Compound, System, Functional, Remark, E(adsorbed products) − E(separated reactants) [eV]
amorphous HfO₂ with 6.7 OH/nm², "reaction Si2H6 → SiH3* + SiH3*, slab cell with a surface area of 1.19 nm²", optB88-vdW//r²SCAN+rVV10, not checked against measurements; one patch of a glass that a learned potential made; other bonds change too, -0.53
a-MoO₃ with 4.1 OH/nm² (Mo native oxide model), "reaction Hf(NMe2)4 → Hf(NMe2)3* + NMe2* (Hf(NMe2)4 = tetrakis(dimethylamido)hafnium) at a full inhibitor layer of bis(dimethylamino)dimethylsilane (bound by SiMe2(NMe2)2 + H* → SiC4H12N* + C2H7N; 2.0 per nm²), less one molecule per cell,, slab cell with a surface area of 1.46 nm²", rev-vdW-DF2//r²SCAN+rVV10, not checked against measurements; in the adsorbed product the ligand only bridges to the surface; one patch of a glass that a learned potential made, -1.39
bare Si-Co-Si-terminated CoSi₂(111) surface, "reaction MoO2Cl2 → MoO2Cl* + Cl* at a full inhibitor layer of aniline (bound by aniline → C6H6N* + H*; 3.6 per nm²), slab cell with a surface area of 1.10 nm²", rev-vdW-DF2//r²SCAN+rVV10, "not checked against measurements; the inhibitors move aside, over an unknown barrier", -1.44
Si-H-terminated α-cristobalite SiO₂(101) (4.9 groups/nm²), "reaction Si-H* + RuO4 → Si-(RuO4·H)*, slab cell with a surface area of 1.63 nm²", optB88-vdW//r²SCAN+rVV10, not checked against measurements, -2.87